DFT results

Task: estimate the MEAM (force field) result for NiCo$_2$Fe$_3$Mn$_6$ [Cm].
Answer: shear modulus (Hill average) 49.48 GPa, Young's modulus (Hill average) 134.9 GPa, highest zone-centre vibration of the computed cell 260.6 cm⁻¹, energy of mixing from Mn2FeNi and Mn2FeCo in the Cm structure 0.001 meV/atom, Poisson's ratio (Hill average) 0.363 and longitudinal speed of sound in a polycrystal 5.394 km/s

Q: What does Stillinger-Weber (force field) give for Hg$_2$Zn$_3$Se$_2$Te$_3$ [Imm2]?
A: The shear modulus (Hill average) is 21.56 GPa, the Young's modulus (Hill average) is 57.53 GPa, the highest zone-centre vibration of the computed cell is 313.9 cm⁻¹, the energy of mixing from Zn5Se2Te3 and Hg5Se2Te3 in the Imm2 structure is 8.434 meV/atom, the Poisson's ratio (Hill average) is 0.334 and the longitudinal speed of sound in a polycrystal is 3.578 km/s.

Task: estimate the MACE-MPA-0 (machine-learned potential) result for PdMnTe$_4$ [C2/m].
Answer: shear modulus (Hill average) 16.20 GPa, Young's modulus (Hill average) 42.95 GPa, Poisson's ratio (Hill average) 0.326, longitudinal speed of sound in a polycrystal 2.955 km/s, transverse speed of sound in a polycrystal 1.502 km/s and elastic Debye temperature 169.4 K

Q: What does r2SCAN meta-GGA give for PtNi$_3$Co$_2$Cr$_2$ [Fmmm] (remark: doubtful)?
A: The shear modulus (Hill average) is 72.52 GPa, the Young's modulus (Hill average) is 182.5 GPa, the highest zone-centre vibration of the computed cell is 311.4 cm⁻¹, the energy of mixing from CrCoPt2 and CrCoNi2 in the P4/mmm structure is 10.54 meV/atom, the Poisson's ratio (Hill average) is 0.258 and the longitudinal speed of sound in a polycrystal is 4.605 km/s.

Task: estimate the DFT (PBEsol) result for Ga6PSb5 [C2].
Answer: shear modulus (Hill average) 33.80 GPa, Young's modulus (Hill average) 84.36 GPa, highest zone-centre vibration of the computed cell 328.5 cm⁻¹, Poisson's ratio (Hill average) 0.248, Vickers hardness (empirical estimate) 5.104 GPa and longitudinal speed of sound in a polycrystal 4.305 km/s

Task: estimate the PET-MAD-S 1.6+D3(BJ) (machine-learned potential) result for Na4TlI5 [Immm].
Answer: shear modulus (Hill average) 9.35 GPa, Young's modulus (Hill average) 24.05 GPa, Poisson's ratio (Hill average) 0.286, longitudinal speed of sound in a polycrystal 2.630 km/s, transverse speed of sound in a polycrystal 1.440 km/s and elastic Debye temperature 147.1 K

Q: What does MACE-MPA-0 (machine-learned potential) give for LaPtNi4 [Cmmm]?
A: The shear modulus (Hill average) is 63.23 GPa, the Young's modulus (Hill average) is 164.9 GPa, the Poisson's ratio (Hill average) is 0.304, the longitudinal speed of sound in a polycrystal is 4.671 km/s, the transverse speed of sound in a polycrystal is 2.479 km/s and the elastic Debye temperature is 332.3 K.

Task: estimate the rVV10 result for Pt$_2$Te$_2$Se$_3$S$_5$ [P1].
Answer: shear modulus (Hill average) 15.74 GPa, Young's modulus (Hill average) 41.50 GPa, highest zone-centre vibration of the computed cell 278.0 cm⁻¹, energy of mixing from PtTeSe4 and PtTeS4 in the C2/m structure -0.017 meV/atom and Poisson's ratio (Hill average) 0.319

Q: What does PET-OMat-S (machine-learned potential) give for PdNiK$_4$Te$_4$ [C2/m]?
A: The shear modulus (Hill average) is 9.71 GPa, the Young's modulus (Hill average) is 25.53 GPa, the highest zone-centre vibration of the computed cell is 230.8 cm⁻¹, the energy of mixing from K2PdTe2 and K2NiTe2 in the Immm structure is -1.698 meV/atom, the Poisson's ratio (Hill average) is 0.315 and the longitudinal speed of sound in a polycrystal is 2.915 km/s.

Task: estimate the PET-OMAD-S (machine-learned potential) result for InAl$_5$P$_2$As$_3$Sb [Pmm2].
Answer: shear modulus (Hill average) 33.31 GPa, Young's modulus (Hill average) 85.52 GPa, highest zone-centre vibration of the computed cell 421.3 cm⁻¹, energy of mixing from In6P2As3Sb and Al6P2As3Sb in the Pmm2 structure 9.736 meV/atom, Poisson's ratio (Hill average) 0.284 and Vickers hardness (empirical estimate) 5.030 GPa

Task: estimate the DFT (PBEsol) result for GaIn$_4$As$_5$ [I-4m2].
Answer: shear modulus (Hill average) 28.43 GPa, Young's modulus (Hill average) 73.25 GPa, elastic constant C11 100.9 GPa, elastic constant C12 26.56 GPa, elastic constant C13 45.15 GPa and elastic constant C33 83.17 GPa

Q: What does PET-OMAD-S (machine-learned potential) give for Al$_2$AuPtLa [P4/nmm]?
A: The shear modulus (Hill average) is 18.52 GPa, the Young's modulus (Hill average) is 52.45 GPa, the elastic constant C11 is 122.7 GPa, the elastic constant C12 is 81.96 GPa, the elastic constant C13 is 100.8 GPa and the elastic constant C33 is 131.2 GPa.

Q: What does MACE-MPA-0 (machine-learned potential) give for HfV3C4 [R-3m]?
A: The shear modulus (Hill average) is 178.2 GPa, the Young's modulus (Hill average) is 448.6 GPa, the elastic constant C11 is 527.6 GPa, the elastic constant C12 is 173.9 GPa, the elastic constant C13 is 221.8 GPa and the elastic constant C33 is 502.5 GPa.

Task: estimate the PET-OMAD-S (machine-learned potential) result for AuWTa [P4/nmm].
Answer: shear modulus (Hill average) 81.11 GPa, Young's modulus (Hill average) 218.2 GPa, elastic constant C11 313.2 GPa, elastic constant C12 219.2 GPa, elastic constant C13 186.1 GPa and elastic constant C33 310.0 GPa

Q: What does PET-MAD-S 1.6 (machine-learned potential) give for GaCdPd$_6$ [P-6m2]?
A: The shear modulus (Hill average) is 33.32 GPa, the Young's modulus (Hill average) is 92.93 GPa, the highest zone-centre vibration of the computed cell is 222.8 cm⁻¹ and the Poisson's ratio (Hill average) is 0.394.

Task: estimate the DFT (PBEsol) result for SnIn$_2$Se$_3$ [P2$_1$/m].
Answer: shear modulus (Hill average) 11.98 GPa, Young's modulus (Hill average) 30.72 GPa and Poisson's ratio (Hill average) 0.282